{"formula": "gas-phase reaction SiMe3(Me-amd) → SiMe3 + Me-amd", "case": "Me-amd: N,N'-dimethylacetamidinato", "xc": "a collision-limit estimate on r2SCAN-D4//PBE0-D3(BJ)", "remark": "not checked against measurements", "maximum possible log10 k∞ at 200 °C, k∞ in s⁻¹": -20.0, "maximum possible log10 k∞ at 300 °C, k∞ in s⁻¹": -13.0, "maximum possible log10 k∞ at 400 °C, k∞ in s⁻¹": -8.0}
{"formula": "β-Si₃N₄", "sg": "P6₃/m", "case": "Ir interstitial (Irᵢ), spin magnetic moments of 1 and 2 μB in charge states +2 and +1, respectively", "xc": "HSE06 hybrid DFT", "(+2/+1) defect level above the top of the valence band [eV]": 1.54, "(+2/+1) defect level below the bottom of the conduction band [eV]": 4.22}
{"formula": "reactant adduct of the vapor-phase abstraction step Zn(CH₃)₂ + CH₃ → Zn(CH₂)(CH₃) + CH₄", "case": "spin multiplicity 2", "xc": "PBE0-D3(BJ)//ωB97X-D3(BJ)", "remark": "not checked against measurements", "H(298 K) − ΣH(free reactants, 298 K) [kJ/mol]": -9.5}
{"formula": "O vacancy in a-Ga₂O₃", "case": "180-atom supercell, sample 4, E_F at the CBM, referenced to ½O₂", "xc": "HSE06 (relaxed in HSE06)", "remark": "a learned potential made the glass; not checked against measurements; corrected for the glass's own relaxation; a lower path may be missing", "sum of the lowest formation energy and the long-range migration barrier, charge +2 [eV]": 5.15}